compound; symmetry; theory; result
PdCo2Ta4Se12; C2/m; HSE06+D3(BJ); theoretical minimum direct energy gap 0.286 eV
Mg3IrGa3Ge2; P-62m; DFT-PBEsol; density of states N(E) averaged over approximately EF ± 0.2 eV 0.359 states/eV per atom